Crystal	Symmetry	Case	Functional	Remark	Energy relative to the ferromagnetic start [meV per Ni atom]
tetragonal intermetallic Pt<sub>2</sub>NiZn	I4/mmm	treated as non-magnetic	AM05	doubtful: it includes the strain energy of another functional's geometry	18.10
tetragonal intermetallic Ni<sub>5</sub>Pd	P4/mmm	treated as non-magnetic	MS-B86bl	doubtful: it includes the strain energy of another functional's geometry	96.44
Pt5Ni	P4/mmm	spins alternating (110) planes	HISS	doubtful: it includes the strain energy of another functional's geometry	265.1
L12 Ni<sub>3</sub>In	-	treated as non-magnetic	TM	doubtful: it includes the strain energy of another functional's geometry	13.56
tetragonal HfTaNb<sub>2</sub>Ni<sub>4</sub>Si<sub>8</sub>	I4mm	treated as non-magnetic	DFT-HSE06	doubtful: it includes the strain energy of another functional's geometry	154.5
tetragonal intermetallic Pt<sub>4</sub>NiAg	P4/mmm	antiferromagnetic order between adjacent (100) planes	BEEF-vdW	doubtful: it includes the strain energy of another functional's geometry	41.88
monoclinic K<sub>2</sub>NiPbO<sub>4</sub> (potassium nickel lead oxide)	P2/m	antiferromagnetic order between adjacent (001) planes	GAM	doubtful: it includes the strain energy of another functional's geometry	-0.80
rhombohedral La<sub>2</sub>NiAlO<sub>6</sub> (lanthanum nickel aluminum oxide)	R-3	antiferromagnetic order between adjacent (10-10) planes	DFT-HSE06	doubtful: it includes the strain energy of another functional's geometry	-474.0
tetragonal intermetallic ScPd<sub>2</sub>Ni	P4/mmm	antiferromagnetic order between adjacent (001) planes	BEEF-vdW	doubtful: it includes the strain energy of another functional's geometry	1.62
Ni4Te3SO4	I4mm	no spin	DFT-r2SCAN	doubtful: it includes the strain energy of another functional's geometry	171.2
La2NiGaO6	C2/m	spins alternating (110) planes	DFT-HSE06	doubtful: it includes the strain energy of another functional's geometry	-5.45
Pd2Ni	I4/mmm	no spin	RPA@PBEsol	doubtful: it includes the strain energy of another functional's geometry	185.1